Zn5SeTe4 [Imm2], (001) biaxial strain, ε = +2.25% by r2SCAN meta-GGA → energy relative to the unstrained cell 5.688 meV/atom, mean in-plane stress, positive in tension 1.461 GPa
CaCoNiAs2 [I-4m2], +2% biaxial (110) strain at constant perpendicular cell length by MACE-MPA-0 (machine-learned potential) → energy relative to the unstrained cell 5.456 meV/atom, mean in-plane stress, positive in tension 2.449 GPa
Sr2ScTaO6 [C2/c], +1.5% biaxial (001) strain at constant perpendicular cell length by DFT (PBEsol) → energy relative to the unstrained cell 6.714 meV/atom, mean in-plane stress, positive in tension 5.434 GPa
Zn2SSe [P3m1], +2% [11-20] uniaxial strain by Stillinger-Weber (force field) → energy relative to the unstrained cell 2.197 meV/atom, uniaxial stress, positive in tension 1.673 GPa
Ba2SnTiO6 [Fm-3m], (001) biaxial strain, ε = -1% by rigid-ion Morse (force field) → energy relative to the unstrained cell 2.093 meV/atom, mean in-plane stress, positive in tension -2.551 GPa
wurtzite zinc selenide, +3% biaxial (0001) strain at constant perpendicular cell length by PBEsol+D3 → energy relative to the unstrained cell 19.12 meV/atom, mean in-plane stress, positive in tension 4.064 GPa
Cs2Ni3P2I2 [Fmm2], (100) biaxial strain, ε = -1% by DFT (PBEsol) → energy relative to the unstrained cell 0.633 meV/atom, mean in-plane stress, positive in tension -0.324 GPa
Ti2Sn2S7Se [P3m1], +1.6% strain along the [1-100] axis, no transverse cell relaxation by PBE+D3(BJ) (remark: doubtful: the cells may differ in a second way, such as a distortion that only some of them made, so their differences needn't come from the stated change) → energy relative to the unstrained cell 1.653 meV/atom, uniaxial stress, positive in tension 1.867 GPa
Ni3Au3Sn2 [R-3m], (11-20) biaxial strain, ε = +1.5% by PET-OMat-S (machine-learned potential) → energy relative to the unstrained cell 1.742 meV/atom, mean in-plane stress, positive in tension 1.031 GPa
K4SnS4 [P-43m], +1.5% biaxial strain in the (001) plane, other dimensions held by PBEsol+D3(BJ) → energy relative to the unstrained cell 1.857 meV/atom, mean in-plane stress, positive in tension 0.829 GPa
TaW3GeSi7 [Cm], +4.5% strain along the [010] axis, no transverse cell relaxation by DFT (PBE) → energy relative to the unstrained cell 27.53 meV/atom, uniaxial stress, positive in tension 13.55 GPa
cubic barium titanate [Pm-3m], (001) biaxial strain, ε = -1.6% by PET-OMat-S (machine-learned potential) → energy relative to the unstrained cell 6.696 meV/atom, mean in-plane stress, positive in tension -5.278 GPa
hexagonal lanthanum oxide, +2% [0001] uniaxial strain by PBE+D3(BJ) → energy relative to the unstrained cell 1.906 meV/atom, uniaxial stress, positive in tension 1.882 GPa
Ba2ZrTiO6 [P4/mmm], (001) biaxial strain, ε = +1.5% by DFT (PBEsol) → energy relative to the unstrained cell 6.172 meV/atom, mean in-plane stress, positive in tension 4.911 GPa
CuPt-ordered In2PAs [R3m], +2% biaxial strain in the (0001) plane by PET-OMat-S (machine-learned potential) → energy relative to the unstrained cell 7.943 meV/atom, mean in-plane stress, positive in tension 2.178 GPa
In4GaP4As [Cm], (001) biaxial strain, ε = -1% by SevenNet-l3i5 (machine-learned potential) → energy relative to the unstrained cell 1.732 meV/atom, mean in-plane stress, positive in tension -1.075 GPa
CsRbOs4O12 [I-4m2], (001) biaxial strain, ε = -1% by DFT (PBEsol) (remark: doubtful: the cells may differ in a second way, such as a distortion that only some of them made, so their differences needn't come from the stated change) → energy relative to the unstrained cell 1.058 meV/atom
In3Al5Sb8 [Cm], +3% biaxial (010) strain at constant perpendicular cell length by DFT (PBEsol) (remark: doubtful) → energy relative to the unstrained cell 19.16 meV/atom
TiSi2O6 [C222], (001) biaxial strain, ε = +0.75% by rigid-ion Morse (force field) → energy relative to the unstrained cell 0.639 meV/atom, mean in-plane stress, positive in tension 0.878 GPa
cadmium selenite [Pnma], +2.4% biaxial (010) strain at constant perpendicular cell length by PET-OMAD-S (machine-learned potential) → energy relative to the unstrained cell 8.512 meV/atom, mean in-plane stress, positive in tension 3.869 GPa
titanium dioxide-II, -0.8% [001] uniaxial strain by DFT (PBE) → energy relative to the unstrained cell 0.575 meV/atom, uniaxial stress, positive in tension -2.015 GPa
SnSi3 [P-3m1], (10-10) biaxial strain, ε = -1% by GFN1-xTB (tight binding) → energy relative to the unstrained cell 2.050 meV/atom, mean in-plane stress, positive in tension -1.407 GPa
Mg2Zn3O5 [Imm2], (010) biaxial strain, ε = -1.5% by rigid-ion Morse (force field) → energy relative to the unstrained cell 3.330 meV/atom, mean in-plane stress, positive in tension -2.951 GPa
Na2BaMgP2O8 [P-3], (0001) biaxial strain, ε = -0.75% by PET-MAD-S 1.6 (machine-learned potential) → energy relative to the unstrained cell 0.906 meV/atom, mean in-plane stress, positive in tension -1.628 GPa
MnP-type nickel monosilicide, +1.6% biaxial (001) strain at constant perpendicular cell length by DFT-LDA → energy relative to the unstrained cell 8.532 meV/atom, mean in-plane stress, positive in tension 7.121 GPa
GeSi2 [C2/m], +1.5% biaxial strain in the (001) plane by GFN1-xTB (tight binding) → energy relative to the unstrained cell 4.333 meV/atom, mean in-plane stress, positive in tension 1.995 GPa
InGaAlSb3 [P3m1], +4.5% shear deformation between [1-100] and [0001] by MACE-MPA-0+D3(BJ) (machine-learned potential) → energy relative to the unstrained cell 3.688 meV/atom, shear stress 0.860 GPa
4H-germanium, (0001) biaxial strain, ε = +2.4% by GFN1-xTB (tight binding) → energy relative to the unstrained cell 11.40 meV/atom, mean in-plane stress, positive in tension 2.877 GPa
MgCdZnO3 [P3m1], +1.5% strain along the [1-100] axis, no transverse cell relaxation by DFT (PBE) → energy relative to the unstrained cell 1.686 meV/atom, uniaxial stress, positive in tension 3.225 GPa
InGaSb2 [P3m1], -1.2% [11-20] uniaxial strain by DFT-LDA → energy relative to the unstrained cell 0.927 meV/atom, uniaxial stress, positive in tension -0.835 GPa
SnSi2Ge3 [Cc], (001) biaxial strain, ε = +0.75% by GFN1-xTB (tight binding) → energy relative to the unstrained cell 1.232 meV/atom, mean in-plane stress, positive in tension 1.060 GPa
MgZn7O8 [Pm], (010) biaxial strain, ε = -1.6% by rigid-ion Morse (force field) → energy relative to the unstrained cell 2.550 meV/atom, mean in-plane stress, positive in tension -2.043 GPa